Simulation summary

Crystal, Symmetry, measured, Functional, Result
Ir5Sn6Bi, I4mm, -, r2SCAN, states at the Fermi level 0.14 per eV per atom
Co2Si, Pbcm, Co2Si (Pnma): formation enthalpy = -115 kJ/mol (298 K), r2SCAN, energy of formation -0.25 eV per atom